Computed values

compound; space group; functional; volume [Å³/atom]
AgCuAl2; No. 47; PBEsol; 14.7
Rb2CuAuO4; No. 38; SevenNet-l3i5 (machine-learned potential); 21.6
GeC; No. 40; HISS; 16.1
AlInGaBAs4; No. 6; r2SCAN+rVV10; 21.4